Simulation summary

PET-OMat-S (machine-learned potential) run on PdHgPb4 (I422) finished: mean atomic volume = 27.4 Å^3/atom
PBEsol run on Hf2Zr2C3N (R-3m), -2.4% biaxial strain in the (0001) plane finished: strain along the (0001) plane normal = 1.381 %
r2SCAN run on HfZr2MoC2N2 (Cm), +1.5% biaxial strain in the (001) plane finished: density of states within about 0.2 eV of the Fermi energy = 0.453 states/eV per atom, strain energy = 6.870 meV per atom, ⟨σ∥⟩ (tension positive) = 5.760 GPa
PBEsol+D3 run on SnGe2SiO8 (C2/m), -0.5% biaxial strain in the (001) plane finished: harmonic average of the effective mass of holes over crystal directions = 1.361 m_0
PW91 run on lambda-ditantalum pentoxide (Pbam), at 10 GPa finished: electron band mass = 0.58 m_0
PBE run on low cristobalite (silicon(IV) oxide) finished: unit cell dimension a = 5.092 Å, lattice constant c = 7.111 Å, density = 2.165 g/cm³, average nearest-neighbor distance = 1.625 Å, shortest O nearest-neighbour distance = 1.625 Å, longest O–X distance (X = first-shell neighbor) = 1.625 Å; vs measured: a = 4.969, c = 6.925 Å (α-cristobalite), density 2.26 g/cm³ (cristobalite, X-ray density, phase in fly ash sintered at 1200 C, X-ray diffraction)
GFN1-xTB (tight binding) run on spinel titanium disulphide, +2.25% biaxial strain in the (001) plane finished: theoretical E_gap = 0.29 eV; vs measured: unstrained TiS2 (CdI2 type, P-3m1): band gap 0.3 eV (single crystal)
PBEsol run on Mo3Ru3Co (R3m), +3% biaxial strain in the (0001) plane finished: unit cell dimension a = 2.780 Å, lattice constant c = 45.12 Å, density = 10.72 g/cm³, average nearest-neighbor distance = 2.650 Å, shortest Mo nearest-neighbour distance = 2.617 Å, longest Mo–X distance (X = first-shell neighbor) = 2.780 Å